First-principles data

BiSiTe3 (R-3), p-type carriers / HSE06 + SOC / Seebeck coefficient at 600 K and a carrier concentration of 1e+18 cm⁻³: 372 uV/K / Seebeck coefficient at 600 K and a carrier concentration of 1e+19 cm⁻³: 308 uV/K / Seebeck coefficient at 600 K and a carrier concentration of 1e+20 cm⁻³: 162 uV/K / Seebeck coefficient at 600 K and a carrier concentration of 1e+21 cm⁻³: 51 uV/K
Au2BaP4 (Fddd), electrons in the conduction band / r2SCAN + SOC (remark: The undoped crystal's own electrons and holes change the coefficient by 10 μV/K or more up to 10¹⁹ per cm³ at 600 K and up to 10²⁰ at 900 K, and the second set's often at heavier doping and lower temperature too. Those values, of which some even have their sign reversed, hang on the gap, and on giving electrons and holes the same relaxation time. r2SCAN usually makes a gap too narrow. HSE06 gives these bands a gap of 0.75 eV) / Seebeck coefficient at 600 K and a carrier concentration of 1e+18 cm⁻³: -50 uV/K / Seebeck coefficient at 600 K and a carrier concentration of 1e+19 cm⁻³: -425 uV/K / Seebeck coefficient at 600 K and a carrier concentration of 1e+20 cm⁻³: -258 uV/K / Seebeck coefficient at 600 K and a carrier concentration of 1e+21 cm⁻³: -98 uV/K
B1 MgS, electrons in the conduction band / HSE06 + SOC / Seebeck coefficient at 600 K and a carrier concentration of 1e+18 cm⁻³: -543 uV/K / Seebeck coefficient at 600 K and a carrier concentration of 1e+19 cm⁻³: -346 uV/K / Seebeck coefficient at 600 K and a carrier concentration of 1e+20 cm⁻³: -163 uV/K / Seebeck coefficient at 600 K and a carrier concentration of 1e+21 cm⁻³: -48 uV/K
AgCuS (Cmcm), electrons in the conduction band / r2SCAN + SOC (remark: The undoped crystal's own electrons and holes change the coefficient by 10 μV/K or more up to 10¹⁹ per cm³ at 600 K and up to 10¹⁹ at 900 K, and the second set's often at heavier doping and lower temperature too. Those values hang on the gap, and on giving electrons and holes the same relaxation time. r2SCAN usually makes a gap too narrow. HSE06 gives these bands a gap of 1.04 eV) / Seebeck coefficient at 600 K and a carrier concentration of 1e+18 cm⁻³: -216 uV/K / Seebeck coefficient at 600 K and a carrier concentration of 1e+19 cm⁻³: -439 uV/K / Seebeck coefficient at 600 K and a carrier concentration of 1e+20 cm⁻³: -273 uV/K / Seebeck coefficient at 600 K and a carrier concentration of 1e+21 cm⁻³: -102 uV/K
Ag2SnTeS2 (Cmc21), holes / r2SCAN + SOC (remark: The undoped crystal's own electrons and holes change the coefficient by 10 μV/K or more up to 10¹⁸ per cm³ at 600 K and up to 10¹⁹ at 900 K, and the second set's often at heavier doping and lower temperature too. Those values, of which some even have their sign reversed, hang on the gap, and on giving electrons and holes the same relaxation time. r2SCAN usually makes a gap too narrow. HSE06 gives these bands a gap of 1.06 eV) / Seebeck coefficient at 600 K and a carrier concentration of 1e+18 cm⁻³: 532 uV/K / Seebeck coefficient at 600 K and a carrier concentration of 1e+19 cm⁻³: 457 uV/K / Seebeck coefficient at 600 K and a carrier concentration of 1e+20 cm⁻³: 268 uV/K / Seebeck coefficient at 600 K and a carrier concentration of 1e+21 cm⁻³: 111 uV/K
O11Ta2W2 (R-3m), p-type carriers / r2SCAN + SOC / Seebeck coefficient at 600 K and a carrier concentration of 1e+18 cm⁻³: 838 uV/K / Seebeck coefficient at 600 K and a carrier concentration of 1e+19 cm⁻³: 640 uV/K / Seebeck coefficient at 600 K and a carrier concentration of 1e+20 cm⁻³: 441 uV/K / Seebeck coefficient at 600 K and a carrier concentration of 1e+21 cm⁻³: 241 uV/K
Ge2Sr (P-3m1), p-type carriers / r2SCAN + SOC (remark: The undoped crystal's own electrons and holes change the coefficient by 10 μV/K or more up to 10²⁰ per cm³ at 300 K, up to 10²⁰ at 600 K and up to 10²⁰ at 900 K, and the second set's often at heavier doping and lower temperature too. Those values, of which some even have their sign reversed, hang on the overlap, and on giving electrons and holes the same relaxation time. r2SCAN can close a real gap. HSE06 gives these bands no gap) / Seebeck coefficient at 600 K and a carrier concentration of 1e+18 cm⁻³: -31 uV/K / Seebeck coefficient at 600 K and a carrier concentration of 1e+19 cm⁻³: -30 uV/K / Seebeck coefficient at 600 K and a carrier concentration of 1e+20 cm⁻³: -20 uV/K / Seebeck coefficient at 600 K and a carrier concentration of 1e+21 cm⁻³: 21 uV/K
GeO5SnSr (C2/c), p-type carriers / r2SCAN + SOC / Seebeck coefficient at 600 K and a carrier concentration of 1e+18 cm⁻³: 771 uV/K / Seebeck coefficient at 600 K and a carrier concentration of 1e+19 cm⁻³: 573 uV/K / Seebeck coefficient at 600 K and a carrier concentration of 1e+20 cm⁻³: 374 uV/K / Seebeck coefficient at 600 K and a carrier concentration of 1e+21 cm⁻³: 172 uV/K
BK2NaP2 (C2/m), p-type carriers / r2SCAN + SOC / Seebeck coefficient at 600 K and a carrier concentration of 1e+18 cm⁻³: 693 uV/K / Seebeck coefficient at 600 K and a carrier concentration of 1e+19 cm⁻³: 495 uV/K / Seebeck coefficient at 600 K and a carrier concentration of 1e+20 cm⁻³: 298 uV/K / Seebeck coefficient at 600 K and a carrier concentration of 1e+21 cm⁻³: 109 uV/K
Bi2Cu2O2SSe (P4mm), electrons in the conduction band / r2SCAN + SOC (remark: The undoped crystal's own electrons and holes change the coefficient by 10 μV/K or more up to 10¹⁹ per cm³ at 600 K and up to 10¹⁹ at 900 K, and the second set's often at heavier doping and lower temperature too. Those values hang on the gap, and on giving electrons and holes the same relaxation time. r2SCAN usually makes a gap too narrow. HSE06 gives these bands a gap of 0.82 eV) / Seebeck coefficient at 600 K and a carrier concentration of 1e+18 cm⁻³: -186 uV/K / Seebeck coefficient at 600 K and a carrier concentration of 1e+19 cm⁻³: -239 uV/K / Seebeck coefficient at 600 K and a carrier concentration of 1e+20 cm⁻³: -134 uV/K / Seebeck coefficient at 600 K and a carrier concentration of 1e+21 cm⁻³: -75 uV/K
YbPo (Fm-3m), electrons / HSE06 + SOC / Seebeck coefficient at 600 K and a carrier concentration of 1e+18 cm⁻³: -399 uV/K / Seebeck coefficient at 600 K and a carrier concentration of 1e+19 cm⁻³: -337 uV/K / Seebeck coefficient at 600 K and a carrier concentration of 1e+20 cm⁻³: -156 uV/K / Seebeck coefficient at 600 K and a carrier concentration of 1e+21 cm⁻³: -46 uV/K
SrCu2O4 (I41/a), electrons / r2SCAN + SOC (remark: The undoped crystal's own electrons and holes change the coefficient by 10 μV/K or more up to 10¹⁸ per cm³ at 600 K and up to 10¹⁹ at 900 K, and the second set's often at heavier doping and lower temperature too. Those values hang on the gap, and on giving electrons and holes the same relaxation time. r2SCAN usually makes a gap too narrow. HSE06 gives these bands a gap of 2.30 eV; The electrons are so heavy that they may hop rather than move in bands, which the calculation assumes) / Seebeck coefficient at 600 K and a carrier concentration of 1e+18 cm⁻³: -759 uV/K / Seebeck coefficient at 600 K and a carrier concentration of 1e+19 cm⁻³: -578 uV/K / Seebeck coefficient at 600 K and a carrier concentration of 1e+20 cm⁻³: -380 uV/K / Seebeck coefficient at 600 K and a carrier concentration of 1e+21 cm⁻³: -184 uV/K
FKO4SSn (P-1), p-type carriers / r2SCAN + SOC / Seebeck coefficient at 600 K and a carrier concentration of 1e+18 cm⁻³: 645 uV/K / Seebeck coefficient at 600 K and a carrier concentration of 1e+19 cm⁻³: 447 uV/K / Seebeck coefficient at 600 K and a carrier concentration of 1e+20 cm⁻³: 254 uV/K / Seebeck coefficient at 600 K and a carrier concentration of 1e+21 cm⁻³: 93 uV/K
MgN2Zr (Pnma), p-type carriers / HSE06 + SOC / Seebeck coefficient at 600 K and a carrier concentration of 1e+18 cm⁻³: 534 uV/K / Seebeck coefficient at 600 K and a carrier concentration of 1e+19 cm⁻³: 338 uV/K / Seebeck coefficient at 600 K and a carrier concentration of 1e+20 cm⁻³: 157 uV/K / Seebeck coefficient at 600 K and a carrier concentration of 1e+21 cm⁻³: 60 uV/K
B2CaIr2 (Fddd), electrons in the conduction band / r2SCAN + SOC (remark: The undoped crystal's own electrons and holes change the coefficient by 10 μV/K or more up to 10²¹ per cm³ at 300 K, up to 10²¹ at 600 K and up to 10²¹ at 900 K, and the second set's often at heavier doping and lower temperature too. Those values, of which some even have their sign reversed, hang on the overlap, and on giving electrons and holes the same relaxation time. r2SCAN can close a real gap. HSE06 gives these bands no gap) / Seebeck coefficient at 600 K and a carrier concentration of 1e+18 cm⁻³: 23 uV/K / Seebeck coefficient at 600 K and a carrier concentration of 1e+19 cm⁻³: 23 uV/K / Seebeck coefficient at 600 K and a carrier concentration of 1e+20 cm⁻³: 22 uV/K / Seebeck coefficient at 600 K and a carrier concentration of 1e+21 cm⁻³: 13 uV/K
AgInSe2 (R3m), p-type carriers / r2SCAN + SOC (remark: The undoped crystal's own electrons and holes change the coefficient by 10 μV/K or more up to 10²⁰ per cm³ at 300 K, up to 10²¹ at 600 K and up to 10²¹ at 900 K, and the second set's often at heavier doping and lower temperature too. Those values, of which some even have their sign reversed, hang on the overlap, and on giving electrons and holes the same relaxation time. r2SCAN can close a real gap. HSE06 gives these bands no gap) / Seebeck coefficient at 600 K and a carrier concentration of 1e+18 cm⁻³: -25 uV/K / Seebeck coefficient at 600 K and a carrier concentration of 1e+19 cm⁻³: -24 uV/K / Seebeck coefficient at 600 K and a carrier concentration of 1e+20 cm⁻³: -14 uV/K / Seebeck coefficient at 600 K and a carrier concentration of 1e+21 cm⁻³: 59 uV/K
h-BN-type MgO, p-type carriers / HSE06 + SOC / Seebeck coefficient at 600 K and a carrier concentration of 1e+18 cm⁻³: 616 uV/K / Seebeck coefficient at 600 K and a carrier concentration of 1e+19 cm⁻³: 419 uV/K / Seebeck coefficient at 600 K and a carrier concentration of 1e+20 cm⁻³: 230 uV/K / Seebeck coefficient at 600 K and a carrier concentration of 1e+21 cm⁻³: 109 uV/K
Ba2PCl (R-3m), holes / r2SCAN + SOC (remark: The undoped crystal's own electrons and holes change the coefficient by 10 μV/K or more up to 10¹⁸ per cm³ at 900 K, and the second set's often at heavier doping and lower temperature too. Those values hang on the gap, and on giving electrons and holes the same relaxation time. r2SCAN usually makes a gap too narrow. HSE06 gives these bands a gap of 1.81 eV) / Seebeck coefficient at 600 K and a carrier concentration of 1e+18 cm⁻³: 826 uV/K / Seebeck coefficient at 600 K and a carrier concentration of 1e+19 cm⁻³: 628 uV/K / Seebeck coefficient at 600 K and a carrier concentration of 1e+20 cm⁻³: 430 uV/K / Seebeck coefficient at 600 K and a carrier concentration of 1e+21 cm⁻³: 235 uV/K
CuSbYb (P63/mmc), electrons in the conduction band / r2SCAN + SOC (remark: The undoped crystal's own electrons and holes change the coefficient by 10 μV/K or more up to 10²¹ per cm³ at 300 K, up to 10²¹ at 600 K and up to 10²¹ at 900 K, and the second set's often at heavier doping and lower temperature too. Those values hang on the overlap, and on giving electrons and holes the same relaxation time. r2SCAN can close a real gap) / Seebeck coefficient at 600 K and a carrier concentration of 1e+18 cm⁻³: -71 uV/K / Seebeck coefficient at 600 K and a carrier concentration of 1e+19 cm⁻³: -71 uV/K / Seebeck coefficient at 600 K and a carrier concentration of 1e+20 cm⁻³: -70 uV/K / Seebeck coefficient at 600 K and a carrier concentration of 1e+21 cm⁻³: -65 uV/K
BBe2CsF2O3 (R32), p-type carriers / r2SCAN + SOC / Seebeck coefficient at 600 K and a carrier concentration of 1e+18 cm⁻³: 787 uV/K / Seebeck coefficient at 600 K and a carrier concentration of 1e+19 cm⁻³: 588 uV/K / Seebeck coefficient at 600 K and a carrier concentration of 1e+20 cm⁻³: 390 uV/K / Seebeck coefficient at 600 K and a carrier concentration of 1e+21 cm⁻³: 195 uV/K
AlHf2Pt2Sb (I-42d), p-type carriers / r2SCAN + SOC (remark: The undoped crystal's own electrons and holes change the coefficient by 10 μV/K or more up to 10¹⁸ per cm³ at 900 K, and the second set's often at heavier doping and lower temperature too. Those values hang on the gap, and on giving electrons and holes the same relaxation time. HSE06 gives these bands a gap of 1.24 eV) / Seebeck coefficient at 600 K and a carrier concentration of 1e+18 cm⁻³: 668 uV/K / Seebeck coefficient at 600 K and a carrier concentration of 1e+19 cm⁻³: 470 uV/K / Seebeck coefficient at 600 K and a carrier concentration of 1e+20 cm⁻³: 275 uV/K / Seebeck coefficient at 600 K and a carrier concentration of 1e+21 cm⁻³: 102 uV/K
C18H24CdN10O6 (P-1), electrons in the conduction band / HSE06 + SOC (remark: The electrons are so heavy that they may hop rather than move in bands, which the calculation assumes) / Seebeck coefficient at 600 K and a carrier concentration of 1e+18 cm⁻³: -766 uV/K / Seebeck coefficient at 600 K and a carrier concentration of 1e+19 cm⁻³: -568 uV/K / Seebeck coefficient at 600 K and a carrier concentration of 1e+20 cm⁻³: -369 uV/K / Seebeck coefficient at 600 K and a carrier concentration of 1e+21 cm⁻³: -163 uV/K
Na5Hf2F13 (C2/m), electrons / HSE06 + SOC / Seebeck coefficient at 600 K and a carrier concentration of 1e+18 cm⁻³: -522 uV/K / Seebeck coefficient at 600 K and a carrier concentration of 1e+19 cm⁻³: -325 uV/K / Seebeck coefficient at 600 K and a carrier concentration of 1e+20 cm⁻³: -144 uV/K / Seebeck coefficient at 600 K and a carrier concentration of 1e+21 cm⁻³: -56 uV/K
CaAgSb (Pnma), electrons / r2SCAN + SOC (remark: The undoped crystal's own electrons and holes change the coefficient by 10 μV/K or more up to 10¹⁹ per cm³ at 300 K, up to 10¹⁹ at 600 K and up to 10²⁰ at 900 K, and the second set's often at heavier doping and lower temperature too. Those values, of which some even have their sign reversed, hang on the gap, and on giving electrons and holes the same relaxation time. r2SCAN usually makes a gap too narrow. HSE06 gives these bands a gap of 0.33 eV) / Seebeck coefficient at 600 K and a carrier concentration of 1e+18 cm⁻³: 20 uV/K / Seebeck coefficient at 600 K and a carrier concentration of 1e+19 cm⁻³: -104 uV/K / Seebeck coefficient at 600 K and a carrier concentration of 1e+20 cm⁻³: -198 uV/K / Seebeck coefficient at 600 K and a carrier concentration of 1e+21 cm⁻³: -76 uV/K
LiCuO (I4/mmm), holes / HSE06 + SOC / Seebeck coefficient at 600 K and a carrier concentration of 1e+18 cm⁻³: 679 uV/K / Seebeck coefficient at 600 K and a carrier concentration of 1e+19 cm⁻³: 481 uV/K / Seebeck coefficient at 600 K and a carrier concentration of 1e+20 cm⁻³: 287 uV/K / Seebeck coefficient at 600 K and a carrier concentration of 1e+21 cm⁻³: 113 uV/K
O5Ta2 (Cm), electrons in the conduction band / HSE06 + SOC / Seebeck coefficient at 600 K and a carrier concentration of 1e+18 cm⁻³: -732 uV/K / Seebeck coefficient at 600 K and a carrier concentration of 1e+19 cm⁻³: -534 uV/K / Seebeck coefficient at 600 K and a carrier concentration of 1e+20 cm⁻³: -336 uV/K / Seebeck coefficient at 600 K and a carrier concentration of 1e+21 cm⁻³: -144 uV/K
CuHfSe3Tl (Cmcm), electrons in the conduction band / HSE06 + SOC / Seebeck coefficient at 600 K and a carrier concentration of 1e+18 cm⁻³: -702 uV/K / Seebeck coefficient at 600 K and a carrier concentration of 1e+19 cm⁻³: -504 uV/K / Seebeck coefficient at 600 K and a carrier concentration of 1e+20 cm⁻³: -307 uV/K / Seebeck coefficient at 600 K and a carrier concentration of 1e+21 cm⁻³: -115 uV/K
CuIn5Se4S4 (P-42m), holes / HSE06 + SOC / Seebeck coefficient at 600 K and a carrier concentration of 1e+18 cm⁻³: 764 uV/K / Seebeck coefficient at 600 K and a carrier concentration of 1e+19 cm⁻³: 566 uV/K / Seebeck coefficient at 600 K and a carrier concentration of 1e+20 cm⁻³: 370 uV/K / Seebeck coefficient at 600 K and a carrier concentration of 1e+21 cm⁻³: 184 uV/K
Ba2HfS5Zn (Cmc21), electrons in the conduction band / HSE06 + SOC / Seebeck coefficient at 600 K and a carrier concentration of 1e+18 cm⁻³: -551 uV/K / Seebeck coefficient at 600 K and a carrier concentration of 1e+19 cm⁻³: -354 uV/K / Seebeck coefficient at 600 K and a carrier concentration of 1e+20 cm⁻³: -168 uV/K / Seebeck coefficient at 600 K and a carrier concentration of 1e+21 cm⁻³: -33 uV/K
Th2N2S (P-3m1), holes / HSE06 + SOC / Seebeck coefficient at 600 K and a carrier concentration of 1e+18 cm⁻³: 694 uV/K / Seebeck coefficient at 600 K and a carrier concentration of 1e+19 cm⁻³: 495 uV/K / Seebeck coefficient at 600 K and a carrier concentration of 1e+20 cm⁻³: 297 uV/K / Seebeck coefficient at 600 K and a carrier concentration of 1e+21 cm⁻³: 106 uV/K
Bi2Te3 (C2/m), electrons / r2SCAN + SOC (remark: The undoped crystal's own electrons and holes change the coefficient by 10 μV/K or more up to 10¹⁹ per cm³ at 300 K, up to 10¹⁹ at 600 K and up to 10²⁰ at 900 K, and the second set's often at heavier doping and lower temperature too. Those values hang on the gap, and on giving electrons and holes the same relaxation time. r2SCAN usually makes a gap too narrow. HSE06 gives these bands a gap of 0.13 eV) / Seebeck coefficient at 600 K and a carrier concentration of 1e+18 cm⁻³: -39 uV/K / Seebeck coefficient at 600 K and a carrier concentration of 1e+19 cm⁻³: -67 uV/K / Seebeck coefficient at 600 K and a carrier concentration of 1e+20 cm⁻³: -104 uV/K / Seebeck coefficient at 600 K and a carrier concentration of 1e+21 cm⁻³: -35 uV/K
Cu2ScTe4Y (P2/m), electrons in the conduction band / r2SCAN + SOC (remark: The undoped crystal's own electrons and holes change the coefficient by 10 μV/K or more up to 10¹⁸ per cm³ at 300 K, up to 10¹⁹ at 600 K and up to 10²⁰ at 900 K, and the second set's often at heavier doping and lower temperature too. Those values, of which some even have their sign reversed, hang on the gap, and on giving electrons and holes the same relaxation time. r2SCAN usually makes a gap too narrow. HSE06 gives these bands a gap of 0.49 eV) / Seebeck coefficient at 600 K and a carrier concentration of 1e+18 cm⁻³: 16 uV/K / Seebeck coefficient at 600 K and a carrier concentration of 1e+19 cm⁻³: -148 uV/K / Seebeck coefficient at 600 K and a carrier concentration of 1e+20 cm⁻³: -133 uV/K / Seebeck coefficient at 600 K and a carrier concentration of 1e+21 cm⁻³: -102 uV/K